Q: What does RPBE-D3//r2SCAN+rVV10 give for CF3 adsorbed on amorphous SiO2 with 4.1 OH per nm² (coverage 0.69 per nm², reacted: split into CF2 (on O) and F (on Si), 1 C-F bond opened) (remark: the same calculation in r2SCAN+rVV10 missed its lab check; one small patch, and a learned potential made the glass; the surface is metastable, as it has a lower form; other products may be lower)?
A: The reactive adsorption energy E_ads vs. gas-phase adsorbate (more negative = stronger binding) is -1.34 eV.

Task: estimate the ωB97M-V//r2SCAN+rVV10 result for SiH2(NEt2)2 adsorbed on bare Si(100), with buckled dimers (p(2×2)) (coverage 0.42 per nm², reacted: split into SiC4H12N (on Si) and C4H10N (on Si), 1 Si-N bond opened) (remark: the same calculation in r2SCAN+rVV10 missed its lab check; other products may be lower).
Answer: reactive adsorption energy E_ads vs. gas-phase adsorbate (more negative = stronger binding) -3.48 eV

Q: What does RPBE-D3//r2SCAN+rVV10 give for adsorbed HCl on the hydroxylated (001) surface of monoclinic HfO₂, with 7.6 bridging OH groups per nm² (coverage 0.95 per nm², reacted: split into Cl (on Hf) and H (on O), 1 Cl-H bond opened) (remark: not checked against measurements; other products may be lower)?
A: The reactive adsorption energy E_ads vs. gas-phase adsorbate (more negative = stronger binding) is -1.23 eV.